Calculated properties

Formula  Theory  Smallest bond length between N of the adsorbate and Cu of the surface [Å]  r(C–C) within the adsorbate [Å]  C-N bond length of the adsorbed species [Å]
CH$_3$C(CH$_3$)N adsorbed on the Cu (111) facet  rev-vdW-DF2  1.94  1.50  1.29